First-principles data

formula, symmetry, case, theory, energy relative to the unstrained cell [meV/atom], "mean in-plane stress, positive in tension [GPa]"
BaCaNb2O6, P4/mmm, -3% biaxial strain in the (001) plane, PET-OMat-S (machine-learned potential), 30.69, -12.63